Calculated properties

Calculations on Pb3CdSe2Te2 (R-3m) with SevenNet-0 (machine-learned potential) yield a shear modulus (VRH average) of 15.32 GPa, a Hill-averaged Young's modulus of 41.03 GPa, an elastic constant C$_{11}$ of 54.08 GPa, an elastic constant C$_{12}$ of 34.57 GPa, an elastic constant C$_{13}$ of 35.54 GPa and an elastic constant C$_{33}$ of 65.84 GPa.
Calculations on CaSe (calcium selenide) (P6$_3$/mmc, #194) with PET-OMat-S (machine-learned potential) yield a shear modulus (VRH average) of 29.59 GPa, a Hill-averaged Young's modulus of 73.10 GPa, an elastic constant C$_{11}$ of 80.22 GPa, an elastic constant C$_{12}$ of 30.44 GPa, an elastic constant C$_{13}$ of 21.14 GPa and an elastic constant C$_{33}$ of 110.0 GPa.
Calculations on AuNa$_3$Te$_2$ (I4$_1$32, #214) with SevenNet-0 (machine-learned potential) yield a shear modulus (VRH average) of 5.19 GPa, a Hill-averaged Young's modulus of 13.69 GPa, an elastic constant C$_{11}$ of 18.93 GPa, an elastic constant C$_{12}$ of 9.46 GPa, an elastic constant C$_{44}$ of 5.51 GPa and a Voigt-Reuss-Hill Poisson ratio ν$_{VRH}$ of 0.319.
With MACE-MPA-0 (machine-learned potential), we obtain for NbLi$_2$O$_3$ (Immm, #71) a shear modulus (VRH average) of 84.58 GPa, a Hill-averaged Young's modulus of 210.9 GPa, a Voigt-Reuss-Hill Poisson ratio ν$_{VRH}$ of 0.247, a polycrystalline longitudinal sound velocity of 7.462 km/s, a polycrystalline transverse sound velocity of 4.326 km/s and a Debye characteristic temperature from elastic data of 675.4 K.
Calculations on CoFeTi$_2$Sb$_2$ (R3m, #160) with SevenNet-0 (machine-learned potential) yield a shear modulus (VRH average) of 40.27 GPa, a Hill-averaged Young's modulus of 108.4 GPa, an elastic constant C$_{11}$ of 177.6 GPa, an elastic constant C$_{12}$ of 95.43 GPa, an elastic constant C$_{13}$ of 89.96 GPa and an elastic constant C$_{33}$ of 156.9 GPa.
With EAM (force field), we obtain for CuCoTi$_6$ (I4/mmm, #139) a shear modulus (VRH average) of 34.69 GPa, a Hill-averaged Young's modulus of 94.54 GPa, an elastic constant C$_{11}$ of 182.7 GPa, an elastic constant C$_{12}$ of 45.55 GPa, an elastic constant C$_{13}$ of 112.4 GPa and an elastic constant C$_{33}$ of 131.6 GPa.
Calculations on FeRuSc$_4$ (I422, #97) (at 4 GPa) with PET-OMat-S (machine-learned potential) yield a shear modulus (VRH average) of 25.02 GPa, a Hill-averaged Young's modulus of 69.19 GPa, an elastic constant C$_{11}$ of 131.7 GPa, an elastic constant C$_{12}$ of 87.25 GPa, an elastic constant C$_{13}$ of 67.79 GPa and an elastic constant C$_{33}$ of 175.7 GPa.
Calculations on NbZrGe (I4/mmm, #139) with MACE-MPA-0 (machine-learned potential) yield a shear modulus (VRH average) of 73.07 GPa, a Hill-averaged Young's modulus of 188.7 GPa, an elastic constant C$_{11}$ of 196.2 GPa, an elastic constant C$_{12}$ of 153.3 GPa, an elastic constant C$_{13}$ of 93.14 GPa and an elastic constant C$_{33}$ of 287.9 GPa.